Simulation summary

formula; symmetry; case; method; density of states within about 0.2 eV of the Fermi level [states/eV per atom]
(001) Ni2Mo surface; I4/mmm; film thickness 21.5 Å; r2SCAN+rVV10; 0.992
(010) CuNiYLa surface; Amm2; film thickness 7.5 Å; HSE; 0.451